First-principles data

## tetragonal ZrO2, Mn substituting for Zr
DFT (r2SCAN) results
local moment on the Mn atom (charge +2, in its PAW sphere): 1.02 μB
local moment on the Mn atom (charge +1, in its PAW sphere): 1.82 μB
local moment on the Mn atom (charge 0, in its PAW sphere): 2.90 μB
local moment on the Mn atom (charge -1, in its PAW sphere): 3.73 μB
local moment on the Mn atom (charge -2, in its PAW sphere): 4.52 μB